Computed values

A Ga atom (bonded to 4 O at 1.82 to 1.92 Å) in amorphous Ga-Zn oxide (Ga:Zn = 2:1) (defect-free, quenched sample 5) was studied in LAK on r²SCAN geometries (remark: such values missed their lab check; a learned potential made the glass; the sign means little, as η is near 1), where its ⁷¹Ga quadrupole coupling constant (C_Q) equals -20.9 MHz.
Within LAK on r²SCAN geometries, a Ga atom (bonded to 4 O; 3.37 Å from the defect) at interstitial H (charge -1; as a hydroxyl; nearest metals Zn at 2.4 Å, Zn at 2.5 Å, In at 2.6 Å, Ga at 2.9 Å and Ga at 3.3 Å) in amorphous In-Ga-Zn oxide (In:Ga:Zn = 2:3:1) (remark: such values missed their lab check; a learned potential made the glass; metals trap two of the electrons, and in HSE06 such forms are almost never as stable as charge +1; includes a lasting rearrangement of the glass) is found to have a ⁷¹Ga quadrupole coupling constant (C_Q) of 22.9 MHz.
Within DFT (r2SCAN), a Ga atom (bonded to 4 O; 3.55 Å from the defect) at interstitial H (charge -1; as H on metal; nearest metals Zn at 1.6 Å, Zn at 2.0 Å, Zn at 3.2 Å, Ga at 3.2 Å and Zn at 3.5 Å) in amorphous gallium zinc oxide with an atomic Ga:Zn ratio of 1:1 (remark: such values missed their lab check; a learned potential made the glass; usually not the lowest form at this charge) is found to have a ⁷¹Ga quadrupole coupling constant (C_Q) of 11.8 MHz and an asymmetry parameter of the nuclear quadrupole interaction of 0.79.
Within HSE06 on r²SCAN geometries, a Ga atom (bonded to 4 O; 2.67 Å from the defect) at interstitial H (charge -1; as H on metal; nearest metals Ga at 1.5 Å, Ga at 2.6 Å, Ga at 2.7 Å, In at 2.8 Å and Ga at 3.1 Å) in amorphous In-Ga oxide (In:Ga = 1:5) (remark: such values missed their lab check; a learned potential made the glass; usually not the lowest form at this charge; includes a lasting rearrangement of the glass) is found to have a ⁷¹Ga quadrupole coupling constant (C_Q) of 20.2 MHz.
A Ga atom (bonded to 4 O; 3.91 Å from the defect) at an O vacancy (charge +2; the missing O was bonded to 1 In and 2 Ga; nearest metals In at 2.1 Å, Ga at 2.2 Å, Ga at 2.4 Å, Ga at 3.0 Å and Ga at 3.7 Å) in amorphous indium gallium oxide with an atomic In:Ga ratio of 1:2 was studied in HSE06 on r²SCAN geometries (remark: such values missed their lab check; a learned potential made the glass; includes a lasting rearrangement of the glass), where its ⁷¹Ga quadrupole coupling constant (C_Q) equals 19.8 MHz.
Within LAK on r²SCAN geometries, a Ga atom (with a share of the trapped electrons; neighbours O at 1.86, 1.95 and 1.98 Å; nearest metal In at 2.62 Å; 1.84 Å from the defect) at an O vacancy holding one H (charge -1; as H on metal; the missing O was bonded to 3 In and 1 Ga; nearest metals Ga at 1.8 Å, In at 2.2 Å, In at 2.4 Å, In at 2.5 Å and Ga at 3.4 Å) in amorphous InGaZnO_x (In/Ga/Zn molar ratio 2/1/2) (remark: such values missed their lab check; a learned potential made the glass; it may ionize in a larger cell; metals trap two of the electrons, and in HSE06 such forms are almost never as stable as charge +1) is found to have a ⁷¹Ga quadrupole coupling constant (C_Q) of -27.8 MHz and an asymmetry parameter of the nuclear quadrupole interaction of 0.35.
A Ga atom (neighbours O at 1.82, 1.82, 1.87 and 1.91 Å; nearest metal Ga at 2.89 Å; 2.25 Å from the defect) at interstitial H (charge +1; as a hydroxyl; nearest metals Ga at 2.2 Å, Zn at 2.4 Å, Zn at 2.6 Å, Ga at 2.9 Å and In at 2.9 Å) in amorphous InGaZnO_x (In/Ga/Zn molar ratio 2/1/3) was studied in LAK on r²SCAN geometries (remark: such values missed their lab check; a learned potential made the glass), where its ⁷¹Ga quadrupole coupling constant (C_Q) equals -20.3 MHz and its asymmetry parameter of the nuclear quadrupole interaction equals 0.24.
A Ga atom (bonded to 5 O; to 4 O without the defect; 3.81 Å from the defect) at an O vacancy holding two H (charge 0; as two H on metals; the missing O was bonded to 3 Ga; nearest metals Ga at 1.7 Å, Ga at 2.1 Å, Ga at 2.9 Å, Ga at 3.2 Å and Ga at 3.5 Å) in amorphous Ga2O3 was studied in HSE06 on r²SCAN geometries (remark: such values missed their lab check; a learned potential made the glass), where its ⁷¹Ga quadrupole coupling constant (C_Q) equals -27.6 MHz.
Within HSE06 on r²SCAN geometries, a Ga atom (bonded to 4 O; to 5 O without the defect; 3.33 Å from the defect) at interstitial H (charge +1; as a hydroxyl; nearest metals Ga at 2.4 Å, Ga at 2.5 Å, Ga at 2.5 Å, Zn at 3.0 Å and Ga at 3.1 Å) in amorphous gallium zinc oxide with an atomic Ga:Zn ratio of 5:1 (remark: such values missed their lab check; a learned potential made the glass) is found to have a ⁷¹Ga quadrupole coupling constant (C_Q) of 8.9 MHz.
Within LAK on r²SCAN geometries, a Ga atom (bonded to 4 O; 3.78 Å from the defect) at interstitial H (charge +1; as a hydroxyl; nearest metals Zn at 2.4 Å, Zn at 2.5 Å, Zn at 2.7 Å, Zn at 2.8 Å and Ga at 3.1 Å) in amorphous InGaZnO_x (In/Ga/Zn molar ratio 3/1/2) (remark: such values missed their lab check; a learned potential made the glass; the sign means little, as η is near 1) is found to have a ⁷¹Ga quadrupole coupling constant (C_Q) of -12.7 MHz.
A Ga atom (bonded to 6 O at 1.90 to 2.16 Å) in amorphous In-Ga oxide (In:Ga = 3:1) (defect-free, quenched sample 6) was studied in LAK on r²SCAN geometries (remark: such values missed their lab check; a learned potential made the glass), where its ⁷¹Ga quadrupole coupling constant (C_Q) equals 12.7 MHz.
A Ga atom (bonded to 4 O at 1.83 to 1.87 Å) in amorphous In-Ga-Zn oxide (In:Ga:Zn = 1:1:4) (defect-free, quenched sample 5) was studied in LAK on r²SCAN geometries (remark: such values missed their lab check; a learned potential made the glass), where its ⁷¹Ga quadrupole coupling constant (C_Q) equals 7.9 MHz.
Within DFT (r2SCAN), a Ga atom (bonded to 5 O and 1 H; to 5 O without the defect; 1.92 Å from the defect) at an O vacancy holding one H (charge -1; as H on metal; the missing O was bonded to 2 Ga; nearest metals Ga at 1.9 Å, Ga at 2.3 Å, Zn at 2.6 Å, Ga at 2.9 Å and Zn at 3.0 Å) in amorphous In-Ga-Zn oxide (In:Ga:Zn = 1:4:1) (remark: such values missed their lab check; a learned potential made the glass; metals trap two of the electrons, and in HSE06 such forms are almost never as stable as charge +1) is found to have a ⁷¹Ga quadrupole coupling constant (C_Q) of 28.9 MHz and an asymmetry parameter of the nuclear quadrupole interaction of 0.35.
Within DFT (r2SCAN), a Ga atom (neighbours O at 1.89, 1.95, 1.99 and 2.00 Å; H at 1.61 Å; nearest metal Zn at 3.04 Å; 1.61 Å from the defect) at interstitial H (charge -1; as H on metal; nearest metals Ga at 1.6 Å, Ga at 2.7 Å, Zn at 2.7 Å, Zn at 3.0 Å and Zn at 3.3 Å) in amorphous InGaZnO_x (In/Ga/Zn molar ratio 1/2/1) (remark: such values missed their lab check; a learned potential made the glass; usually not the lowest form at this charge) is found to have a ⁷¹Ga quadrupole coupling constant (C_Q) of -21.9 MHz and an asymmetry parameter of the nuclear quadrupole interaction of 0.33.
Within HSE06 on r²SCAN geometries, a Ga atom (bonded to 4 O; 2.74 Å from the defect) at an O vacancy (charge +2; the missing O was bonded to 3 Ga; nearest metals Ga at 1.6 Å, Ga at 2.1 Å, Ga at 2.7 Å, Ga at 2.7 Å and In at 3.2 Å) in amorphous InGaZnO4 (cooled at 3 K/ps) (remark: such values missed their lab check; a learned potential made the glass; includes a lasting rearrangement of the glass) is found to have a ⁷¹Ga quadrupole coupling constant (C_Q) of 21.8 MHz.
A Ga atom (bonded to 4 O; 3.55 Å from the defect) at an O vacancy (charge +2; the missing O was bonded to 3 Ga; nearest metals Ga at 1.9 Å, Ga at 2.1 Å, Ga at 2.4 Å, Ga at 3.3 Å and Ga at 3.3 Å) in amorphous InGaZnO_x (In/Ga/Zn molar ratio 1/3/2) was studied in DFT (r2SCAN) (remark: such values missed their lab check; a learned potential made the glass; includes a lasting rearrangement of the glass), where its ⁷¹Ga quadrupole coupling constant (C_Q) equals 20.6 MHz and its asymmetry parameter of the nuclear quadrupole interaction equals 0.64.